Calculated properties

Calculations on hexamethyldisilazane adsorbed on W (110), bare (slab cell with a surface area of 1.13 nm²) with RPBE//r2SCAN+rVV10 (remark: not checked against measurements) yield an adsorption energy for molecular (undissociated) adsorption, negative if favorable of 1.08 eV.
With r2SCAN+rVV10, we obtain for a polar tetragonal (P4mm) PbTiO3(001) slab between the (001) faces of two short-circuited chromium electrodes (ferroelectric thickness 17 cation layers, PbO terminal planes, bcc chromium contacts strained to match the film, ideally abrupt interfaces, one domain) (remark: not checked against measurements) a minimum principal strain of the electrode matched to the film (tensile positive) of -2.8 % and a first principal strain ε_1 of the electrode lattice-matched to the film (tension positive) of -2.8 %.
Calculations on a Zn atom (bonded to 4 O; to 3 O without the defect; 3.04 Å from the defect) at an O vacancy holding one H (charge -1; as H on metal; the missing O was bonded to 1 In, 1 Ga and 1 Zn; nearest metals Zn at 1.6 Å, In at 2.0 Å, Ga at 2.5 Å, Zn at 3.1 Å and Zn at 3.5 Å) in amorphous InGaZnO4 (cooled at 270 K/ps) with r2SCAN (remark: such values missed their lab check; a learned potential made the glass; it may ionize in a larger cell; metals trap two of the electrons, and in HSE06 such forms are almost never as stable as charge +1; includes a lasting rearrangement of the glass) yield a ⁶⁷Zn NQCC (C_Q) of 15.3 MHz and an electric field gradient asymmetry parameter of 0.82.
Calculations on antipolar orthorhombic (Pbca) ZrO2 with Ba on 3.12% of the cation sites and compensating vacancies on 1.56% of the O sites (clamped to the polar phase's (001) plane at -2% biaxial strain, in its own lowest orientation, one quasi-random Zr31BaO63 cell) with r2SCAN (remark: not checked against measurements) yield a theoretical band gap E_g (counting any defect levels) of 4.22 eV.
With optB88-vdW//rev-vdW-DF2, we obtain for SiCl3CH3 on Si-terminated NbSi2(10-12) (remark: the same calculation in rev-vdW-DF2 missed its lab check on binding energies) a harmonic ΔG_ads at 200 °C, 10 Pa of 0.67 eV, a harmonic ΔG_ads at 300 °C, 10 Pa of 0.91 eV and a harmonic ΔG_ads at 400 °C, 10 Pa of 1.15 eV.
Calculations on the loss of one H atom from adsorbed SiH2Cl2 to the Ni(111) surface, leaving SiHCl2* and H* with harmonic transition-state theory on r2SCAN+rVV10//rev-vdW-DF2 (remark: the same calculation in rev-vdW-DF2 missed its lab check on barriers; it probably has a faster way to split; no saddle, as the path falls straight to the products; a reactant or product has no intact minimum) yield a log10 of the backward rate constant in site⁻¹ s⁻¹ at 300 °C and unit coverages of 11.0.
With transition-state theory on r2SCAN+rVV10, we obtain for the reaction O-H* + MoCl5 → O-MoCl4* + HCl at a full inhibitor layer of aniline (bound by aniline + OH* → C6H6N* + H2O; 2.3 per nm²) on hydroxylated m-ZrO2(-111) slab carrying 4.5 bridging OH per nm² (1.33 nm² slab cell, gas phase at 10 Pa) (remark: not checked against measurements; from a constrained structure, not a true saddle; the separated products may be too high; with estimated vibrations) a base-10 logarithm of the per-site net rate in s⁻¹ at 250 °C, assuming no competing reactions of -0.2, a base-10 logarithm of the per-site net rate in s⁻¹ at 400 °C, assuming no competing reactions of 2.7 and a base-10 logarithm of the per-site net rate in s⁻¹ at 550 °C, assuming no competing reactions of 3.7.
Calculations on the reaction HfCl4 → HfCl4* (between the inhibitors) at a full inhibitor layer of butanal (bound by butanal → C4H7O* + ½ H2; 5.6 per nm²), less one molecule per cell, on clean TiN(100) surface (1.78 nm² slab cell, gas phase at 10 Pa) with transition-state theory on r2SCAN+rVV10 (remark: not checked against measurements; from a constrained structure, not a true saddle; the top may be a constrained point on the way into the layer; with estimated vibrations) yield a base-10 logarithm of the per-site net rate in s⁻¹ at 150 °C, assuming no competing reactions of 1.7, a base-10 logarithm of the per-site net rate in s⁻¹ at 250 °C, assuming no competing reactions of 1.2 and a base-10 logarithm of the per-site net rate in s⁻¹ at 350 °C, assuming no competing reactions of 0.9.
With PBEsol, we obtain for Al,Ti-codoped polar orthorhombic (Pca2_1) ZrO2 with Al on 12.5% and Ti on 6.25% of the cation sites and compensating vacancies on 3.12% of the O sites (fully relaxed, one Zr26Al4Ti2O62 special quasirandom structure (SQS), single-domain, x_1 along the long axis and x_3 along P, with P referenced to fluorite) (remark: not checked against measurements) an elastic constant C44 of 63 GPa, an elastic constant C55 of 44 GPa and an elastic constant C66 of 72 GPa.
With PBEsol ΔSCF on r2SCAN geometries, we obtain for a substitutional Zr impurity at the Hf site next to a H interstitial (Zr_Hf–H_i) in monoclinic hafnium dioxide [P21/c] (charge +1, atom: O with 1 H at 0.98 Å, 2 Hf at 2.18 to 2.19 Å and 1 Zr at 2.30 Å, 1.0 Å from the defect) (remark: such values missed their lab check) an O 1s binding energy shift with respect to the corresponding site in the pristine bulk of 2.31 eV and an O 1s XPS chemical shift vs. the mean of all oxygen sites in the defect-free crystal of 2.07 eV.
With RPBE//rev-vdW-DF2, we obtain for MoO2(NH2)Br2* decomposition to MoO2(NH)Br2* + H* over Mo/N-terminated β-Mo2N(001) (remark: this method puts whole depositions too far uphill) a reaction energy relative to isolated adsorbed species, without coadsorbate interactions of 0.53 eV.
With r2SCAN-D4//ωB97X-D3(BJ), we obtain for the gas-phase formation of MoHF5 and SiHCl2F from MoF6 and SiH2Cl2 via ligand exchange (remark: not checked against measurements) a H(products) − H(reactants) at 298 K of -5.9 kJ/mol.